DFT results

Within PET-OMAD-S (machine-learned potential), SnPb4STe4 (R-3m) (ε_biax = +2% in the (10-10) plane) is found to have a volume of 31.8 Å³ per atom.
ZnLaSn (P4/nmm) was studied in rSCAN, where its density of states within about 0.2 eV of the Fermi level equals 0.524 states/eV per atom.